| Compound | Case | Functional | Remark | Franck–Condon (vertical) transition level from charge -2 to -1, above E$_v$ of a-Si$_3$N$_4$ [eV] | Reorganization energy in the final charge state, q = -2 → -1 [eV] | Configuration-coordinate difference ΔQ between the -1 and -2 charge states [amu^½ Å] |
|---|---|---|---|---|---|---|
| interstitial N near the interface of SiO2 on Si3N4 | 3.1 Å into the amorphous Si3N4 from interface 1, bonded to 1 N + 2 Si at charge +1, bonded to 3 Si at charge -3 | DFT-HSE06 | one site in one model; a metastable level; this method missed its lab check; includes rebonding | 0.81 | 2.56 | 3.6 |